Simulation summary

We ran ωB97M-V/SMD//B3LYP-D4 on the intermediate in the aqueous cleavage of the Si-H bond of Si(OSiH3)3-H (a cluster model of silicon's native oxide) by two HF (3 further explicit waters, etchant at 1 mol/L, its parts already together, associative path; at this point: adduct) and found that its Wiberg bond order between the central Si and the leaving H is 0.83, its IAO charge on the central Si atom is 1.65 e, its partial charge on the leaving hydrogen from intrinsic atomic orbital analysis is -0.22 e and its Wiberg bond order (WBO) of the new silicon–fluorine bond is 0.45.
We ran ωB97M-V/SMD//B3LYP-D4 on the intermediate in the aqueous oxidation of the Si-H bond of Si(SiH3)(PH2)(OH)-H (a cluster model of silicon with phosphorus) by peracetic acid (3 further explicit waters, etchant at 1 mol/L, multistep oxidation; at this point: adduct) and found that its Wiberg bond order between the central Si and the leaving H is 0.84, its IAO charge on the central Si atom is 0.93 e and its partial charge on the leaving hydrogen from intrinsic atomic orbital analysis is -0.19 e.
We ran ωB97M-V/SMD//B3LYP-D4 on the first transition state in the aqueous cleavage of the Si-H bond of Si(OH)3-H by OH⁻ (3 further explicit waters, etchant at 1 mol/L, associative path; at this point: Si-O forms) and found that its Wiberg bond order between the central Si and the leaving H is 0.82, its IAO charge on the central Si atom is 1.66 e, its partial charge on the leaving hydrogen from intrinsic atomic orbital analysis is -0.24 e and its Wiberg index for the partially formed Si-O bond is 0.17.
We ran ωB97M-V/SMD//B3LYP-D4 on the second transition state in the aqueous cleavage of the Si-H bond of SiH3-H by F⁻ (3 further explicit waters, etchant at 1 mol/L, associative path; at this point: Si-H breaks and H transfer) and found that its Wiberg bond order between the central Si and the leaving H is 0.23, its IAO charge on the central Si atom is 0.98 e and its partial charge on the leaving hydrogen from intrinsic atomic orbital analysis is -0.23 e.
When the second intermediate in the aqueous cleavage of the Si-H bond of Si(SiH3)F2-H (a cluster model of silicon) by HF2⁻ (3 further explicit waters, etchant at 1 mol/L, associative path; at this point: adduct) is calculated with ωB97M-V/SMD//B3LYP-D4, the Wiberg bond order between the central Si and the leaving H is 0.78, the IAO charge on the central Si atom is 1.43 e and the partial charge on the leaving hydrogen from intrinsic atomic orbital analysis is -0.30 e.
We ran ωB97M-V/SMD//B3LYP-D4 on the second intermediate in the aqueous cleavage of the Si-H bond of Si(OH)F2-H by HF2⁻ (3 further explicit waters, etchant at 1 mol/L, associative path; at this point: adduct) and found that its Wiberg bond order between the central Si and the leaving H is 0.78, its IAO charge on the central Si atom is 1.72 e and its partial charge on the leaving hydrogen from intrinsic atomic orbital analysis is -0.32 e.
When the intermediate in the aqueous oxidation of the Si-H bond of Si(GeH3)2(OH)-H (a cluster model of SiGe) by H2O2 (3 further explicit waters, etchant at 1 mol/L, multistep oxidation; at this point: adduct) is calculated with ωB97M-V/SMD//B3LYP-D4, the Wiberg bond order between the central Si and the leaving H is 0.78, the IAO charge on the central Si atom is 0.83 e and the partial charge on the leaving hydrogen from intrinsic atomic orbital analysis is -0.26 e.
We ran ωB97M-V/SMD//B3LYP-D4 on the intermediate in the aqueous oxidation of the Si-H bond of Si(OSiH3)3-H (a cluster model of silicon's native oxide) by ClO⁻ (3 further explicit waters, etchant at 1 mol/L, multistep oxidation; at this point: adduct) and found that its Wiberg bond order between the central Si and the leaving H is 0.78, its IAO charge on the central Si atom is 1.60 e and its partial charge on the leaving hydrogen from intrinsic atomic orbital analysis is -0.23 e.